Simulation summary

crystal	symmetry	system	theory	remark	result
Fe3PdNi12	P4/mmm	-	PET-OMat-S (machine-learned potential)	-	lowest ω$_{opt}$(Γ) (< 0 if imaginary) 83.39 1/cm
Al$_8$Ni$_3$Rh$_3$Ru$_2$	P4/mmm	-	GGA-PBEsol	-	lowest ω$_{opt}$(Γ) (< 0 if imaginary) 103.7 1/cm
B$_2$Ni$_5$	Cmmm	-	GGA-PBEsol	-	lowest ω$_{opt}$(Γ) (< 0 if imaginary) 144.4 1/cm
AuCu$_2$Hg	I$\bar{4}$m2	-	PET-MAD-S 1.6 (machine-learned potential)	-	lowest ω$_{opt}$(Γ) (< 0 if imaginary) 68.33 1/cm
KNaRbSb	P$\bar{3}$m1	-	GGA-PBEsol	-	lowest ω$_{opt}$(Γ) (< 0 if imaginary) 38.22 1/cm
C$_5$H$_5$BrNO$_4$Re	P$\bar{1}$	1 GPa	r²SCAN+D3(BJ)	-	lowest ω$_{opt}$(Γ) (< 0 if imaginary) 24.95 1/cm
AsNb$_5$	Cmmm	-	PET-OMat-S (machine-learned potential)	-	lowest ω$_{opt}$(Γ) (< 0 if imaginary) 64.03 1/cm
Mg$_2$Pb$_2$S$_3$Se	Cmm2	-	GGA-PBEsol	-	lowest ω$_{opt}$(Γ) (< 0 if imaginary) 34.16 1/cm
Ba4PBiO	I4mm	-	MACE-MPA-0 (machine-learned potential)	-	lowest ω$_{opt}$(Γ) (< 0 if imaginary) 31.81 1/cm
La2NiTiO6	R-3	-	CHGNet 0.3.0 (machine-learned potential)	not the ground state	lowest ω$_{opt}$(Γ) (< 0 if imaginary) 48.88 1/cm
Al$_{12}$Cr	Im$\bar{3}$	-	r²SCAN	-	lowest ω$_{opt}$(Γ) (< 0 if imaginary) 164.3 1/cm
Cd$_3$S$_6$Te$_2$Zn$_5$	P3m1	-	SevenNet-0+D3(BJ) (machine-learned potential)	-	lowest ω$_{opt}$(Γ) (< 0 if imaginary) 13.97 1/cm
Fe3CoPt4	P4/mmm	-	EAM (force field)	-	lowest ω$_{opt}$(Γ) (< 0 if imaginary) 50.30 1/cm
AsIn$_6$NP$_4$	P3m1	-	GGA-PBEsol	-	lowest ω$_{opt}$(Γ) (< 0 if imaginary) 29.12 1/cm
Au$_2$In$_2$S$_3$Te	C2	-	r²SCAN	-	lowest ω$_{opt}$(Γ) (< 0 if imaginary) 42.76 1/cm
AlErSi$_2$	P$\bar{3}$m1	-	PET-OMat-S (machine-learned potential)	-	lowest ω$_{opt}$(Γ) (< 0 if imaginary) 73.08 1/cm
As$_2$Se$_5$Sn$_2$	P$\bar{3}$m1	-	rev-vdW-DF2	-	lowest ω$_{opt}$(Γ) (< 0 if imaginary) 20.64 1/cm
C6H6Al2F2O4	P-1	-	r²SCAN+D4	-	lowest ω$_{opt}$(Γ) (< 0 if imaginary) 63.51 1/cm; mean high-frequency relative permittivity 2.627; directionally averaged long-wavelength refractive index 1.621
Hg4ZnTe5	R-3m	-	PET-OMat-S (machine-learned potential)	-	lowest ω$_{opt}$(Γ) (< 0 if imaginary) -59.22 1/cm
YSeCl	Pmmn	-	rev-vdW-DF2	-	lowest ω$_{opt}$(Γ) (< 0 if imaginary) 66.11 1/cm; energy at which optical absorption first reaches 10 per micrometre 2.925 eV; power reflection coefficient at 589 nm 20.48 %; index of refraction at 589 nm 2.653; extinction coefficient at 589 nm 0.000; index of refraction at 193 nm 2.187
Mo2Co2Al	Immm	-	EAM (force field)	-	lowest ω$_{opt}$(Γ) (< 0 if imaginary) 97.02 1/cm
Co$_2$MoRh$_3$	P$\bar{6}$m2	-	PET-OMat-S (machine-learned potential)	-	lowest ω$_{opt}$(Γ) (< 0 if imaginary) 70.94 1/cm
Hg$_2$PoTe	P4/mmm	+2% axial strain in the [110] direction	LDA	-	lowest ω$_{opt}$(Γ) (< 0 if imaginary) 12.27 1/cm
SiSn	P6$_3$mc	biaxially strained by +3% in the (0001) plane, cell otherwise fixed	r²SCAN	-	lowest ω$_{opt}$(Γ) (< 0 if imaginary) 54.34 1/cm